DFT results

vdW-DF3-opt1 run on orthorhombic SnGeSSe (space group Pmn21) finished: CBM effective mass = 0.22 m₀
SOGGA run on rhombohedral KTlPb2Br6 (space group R3) finished: CBM effective mass = 0.70 m₀
PBEsol run on monoclinic Ga2TaNbO8 (space group Cm) (remark: doubtful) finished: CBM effective mass = 1.75 m₀
WC run on tetragonal Pb2SiO4 (space group I4/mmm) finished: CBM effective mass = 0.32 m₀
PBEsol run on monoclinic BiSbO4 (space group Cm) finished: CBM effective mass = 1.03 m₀
r2SCAN run on monoclinic Ti2Pt2S6TeSe (space group Cm) (remark: doubtful: the gap is so narrow that the bands may be inverted) finished: CBM effective mass = 0.56 m₀
r2SCAN+rVV10 run on rhombohedral Pb3SnO6 (space group R-3) finished: CBM effective mass = 2.20 m₀
r2SCAN run on tetragonal Ba2MgS2Br2 (space group I4/mmm) finished: CBM effective mass = 0.76 m₀
AM05 run on orthorhombic Ca3MgC8 (space group Immm) finished: CBM effective mass = 0.49 m₀
OFR2 run on monoclinic Nb3VO10 (space group Pm) finished: CBM effective mass = 1.93 m₀
LDA run on BaCu2O4 (space group I41/a) (remark: doubtful) finished: CBM effective mass = 6.01 m₀
GAM run on rhombohedral NaSr2InI6 (space group R3) finished: CBM effective mass = 0.78 m₀
r2SCAN run on tetragonal BaSrCa2Bi2O (space group I4mm) finished: CBM effective mass = 0.19 m₀
r2SCAN run on W2CrSe4Te2 (space group P3m1) (remark: not the ground state; doubtful) finished: CBM effective mass = 1.68 m₀
PBEsol run on trigonal Cd4Pb2SSe5 (space group P3m1) finished: CBM effective mass = 0.19 m₀
LDA run on orthorhombic BaAl2S2Se2 (space group Cccm) (remark: doubtful) finished: CBM effective mass = 0.63 m₀
HLE16 run on Sr2AlVO6 (space group Fm-3m) (remark: doubtful) finished: CBM effective mass = 1.53 m₀
r2SCAN run on monoclinic RbCsI2S6 (space group Pm) finished: CBM effective mass = 0.51 m₀
TASK run on trigonal K3NaMo2O8 (space group P-3m1) (remark: doubtful) finished: CBM effective mass = 6.01 m₀
PBEsol run on trigonal Li2SrO2 (space group P-3m1) finished: CBM effective mass = 0.73 m₀
r2SCAN run on tetragonal Y2VPO8 (space group I-4m2) finished: CBM effective mass = 1.85 m₀
rSCAN run on trigonal TiSi3C4 (space group P3m1) finished: CBM effective mass = 0.91 m₀
AK13 run on tetragonal CsCdTlF4 (space group I4mm) finished: CBM effective mass = 0.82 m₀
LDA run on MgZnSe2 (space group I-42d) finished: CBM effective mass = 0.14 m₀
PBEsol run on tetragonal Be2CdHgS4 (space group I-4) finished: CBM effective mass = 0.24 m₀
r2SCAN+D3(BJ) run on Sc2ZnSiO6 (space group R3) finished: CBM effective mass = 2.13 m₀
HSE06 run on monoclinic Cu2HgSiSTe2Se (space group Cm) finished: CBM effective mass = 0.21 m₀
WC run on Ga2Te2S (space group Cc) finished: CBM effective mass = 0.40 m₀
HSE06 run on monoclinic Sn3Ge3S2Se2Te2 (space group Cm) (remark: doubtful: it relaxed to a cell whose proportions differ from the given one's by over 8%) finished: CBM effective mass = 0.25 m₀
r2SCAN run on rhombohedral Na2SrPbI6 (space group R3) finished: CBM effective mass = 1.35 m₀
LDA run on rhombohedral RbICl2 (space group R-3m) finished: CBM effective mass = 0.75 m₀
r2SCAN+SOC run on Mg2Zn4S5Te (space group P3) finished: CBM effective mass = 0.20 m₀